LaMgPd (P-62m) / r2SCAN / plasma frequency ωp: 3.03 eV / RMS Fermi velocity: 3.43 ×10⁵ m/s / ρ0 × λ: 19.9 ×10⁻¹⁶ Ω m² / lowest Drude plasma frequency: 2.72 eV / maximum plasma frequency: 3.56 eV / best-axis ρλ: 14.0 ×10⁻¹⁶ Ω m²
RbMgPO4 (Pnma) / r²SCAN shifted to the HSE06 gap / refractive index na at 589 nm: 1.52 / b-axis refractive index at 589 nm: 1.51 / index of refraction for c-polarized light (589 nm): 1.51
La6RhIr2Au (No. 146) / r2SCAN / CIELAB lightness: 72 / a* coordinate in CIELAB color space: 3 / b* (CIELAB color): -1 / chroma C*: 3
Ta5W4Cu (No. 123) / r2SCAN / g(EF): 0.85 per eV per atom
C6H11ClNO2Rh (No. 2) / r²SCAN+rVV10 / Vzz(N): -4.61 ×10²¹ V/m² / η of the EFG at N: 0.41 / abs(CQ) for N: 2.28 MHz / max. NQR freq. (N): 1.95 MHz / Vzz(Rh): -3.40 ×10²¹ V/m² / η of the EFG at Rh: 0.26
K2AgU2Se6 (No. 12) / r²SCAN+rVV10 / hole effective mass along [010]: 0.57 m₀ / hole mass along the a-axis: 3.8 m₀
RbNaHfF6 (P-31c) / r2SCAN / ratio of bulk modulus to shear modulus: 2.36 / longitudinal wave speed cL: 2.98 km/s / shear-wave speed cs: 1.55 km/s / mean sound velocity vm: 1.74 km/s / T_Debye: 194 K / minimum lattice thermal conductivity: 0.48 W/(m·K)
CoPd2Sn4 (No. 166) / r2SCAN / avg. Bader vol. (Co): 14.2 Å^3 / avg. Bader vol. (Pd): 20.4 Å^3 / avg. Bader vol. (Sn): 21.8 Å^3